gas-phase reaction IrH(CO)4⁻ → IrH(CO)3⁻ + CO | ωB97M-V//ωB97X-D3(BJ) (remark: not checked against measurements) | energy of dissociation at 0 K 0.27 eV
fragmentation pathway [WSCl4]⁺ → WSCl3 + [Cl]⁺ (gas phase) | ωB97M-V//ωB97X-D3(BJ) (remark: not checked against measurements) | energy of dissociation at 0 K 5.75 eV
Cl⁻ formation from gas-phase AlCl(PH3)⁻ by neutral loss of Al(PH3) | ωB97M-V//ωB97X-D3(BJ) (remark: not checked against measurements) | energy of dissociation at 0 K 1.59 eV
bond cleavage in gaseous InH2⁻ yielding InH⁻ and a neutral H atom | ωB97M-V//ωB97X-D3(BJ) (remark: not checked against measurements) | energy of dissociation at 0 K 2.55 eV